First-principles data

Crystal & Functional & Remark & Result \\
\hline
Pm-3m ScPd3(100) on R-3m NaLuS2(10-14) & r2SCAN+rVV10 with HSE06 band edges & this method failed a lab check: a barrier's change between two metals on one substrate & n-type Schottky barrier height 0.976 eV; p-type Schottky barrier height 2.27 eV \\
monolayer MoS2 on NiSi2(111) & r2SCAN+rVV10 with HSE06 band edges & this method failed a lab check: a barrier's change between two contacts, against spectra & n-type Schottky barrier height 0.531 eV; p-type Schottky barrier height 1.55 eV \\
Pd₂Si in contact with CdSe(101̄0) & r2SCAN with HSE06 band edges & this method failed a lab check: a barrier's change between two contacts on one III–V crystal; this method failed a lab check: a barrier's change between two nitrides or other such compounds on Si or Ge & n-type Schottky barrier height 0.247 eV; p-type Schottky barrier height 1.17 eV \\
Fd-3m SrPd2(111) on C2/c Y2SiO5(11-1) & r2SCAN+rVV10 with HSE06 band edges & this method failed a lab check: a barrier's change between two metals on one substrate & n-type Schottky barrier height 1.35 eV; p-type Schottky barrier height 5.21 eV \\
Pt(100) [Fm3̄m]/CaSc₂O₄(100) [Pnma] interface & r2SCAN+rVV10 with HSE06 band edges & this method failed a lab check: a barrier's change between two metals on one substrate & n-type Schottky barrier height 2.93 eV; p-type Schottky barrier height 2.26 eV \\
Ir(001) on HfO2(210) (polar orthorhombic hafnia structure) & r2SCAN+rVV10 with HSE06 band edges & - & n-type Schottky barrier height 3.26 eV \\
ML GaTe/Y(0001) interface & r2SCAN+rVV10 with HSE06 band edges & the sheet didn't stay whole; this method failed a lab check: a barrier's change between two contacts, against spectra & n-type Schottky barrier height 1.01 eV; p-type Schottky barrier height 1.12 eV \\
ML GeSe/Au(111) interface & r2SCAN+rVV10 with HSE06 band edges & this method failed a lab check: a barrier's change between two contacts, against spectra & n-type Schottky barrier height 1.17 eV; p-type Schottky barrier height 0.700 eV \\